At the DD-PBE0 on HSE06 geometries level, the Vac_Hf–Vac_O complex in hafnium(IV) oxide (HfO2) [#29] (charge -1, spin 1/2, on the O site with 3 Hf at a mean 2.10 Å, about C1 symmetry, nucleus: Hf with 7 O at 2.03 to 2.25 Å, 2.08 Å from the atom with the most spin) (remark: this charge is never the stable one; the electron may be partly the host's own; the isotropic part lacks core polarization) shows an A_iso(¹⁷⁷Hf) of -21.6 MHz and a ¹⁷⁷Hf anisotropic hyperfine parameter b (A∥ = a + 2b) of 0.53 MHz.